crystal  symmetry  case  functional  remark  density of states N(E) averaged over approximately EF ± 0.2 eV [states/eV per atom]
MnCo (11-20)  P-6m2  film thickness 4.9 Å  DFT (PBEsol)  doubtful  1.968
MgRuN2  R3m  -  DFT (PBE)  doubtful  0.540